* Ti4Te5S [C2/m]: PET-MAD-S 1.6 (machine-learned potential) (remark: without LO-TO splitting) ω_max(Γ) 387 cm⁻¹
* MnI2 [C2/m], at the lattice parameters of MnAt2: rVV10 net magnetic moment μ 0.00 μ_B/atom
* MnSn6 [Cmcm], P = 2 GPa: r²SCAN net magnetic moment μ 0.51 μ_B/atom
* ordered Mg2Zr0.5Ti0.5O4 [P-1]: rigid-ion Morse (force field) volume 12.5 Å3/atom